First-principles data

Task: estimate the DFT (PBEsol) result for Fe6BGe2 (#189).
Answer: DOS near E_F (about ±0.4 eV) 0.682 states/eV per atom, spin polarization near the Fermi level -45.52 %, largest local spin magnetic moment μ_spin 2.252 μB, magnetocrystalline anisotropy energy (MAE, easy axis positive) 0.007 meV/atom, uniaxial magnetocrystalline anisotropy constant K_u (positive for easy axis) 0.103 MJ/m³ and orbital moment m_orb of the most strongly magnetic element 0.050 μB

Task: estimate the HSEsol result for a neutral La vacancy in LaPtAlSi2 (#107) (supercell of 45 atoms).
Answer: DOS near E_F (about ±0.4 eV) 0.267 states/eV per atom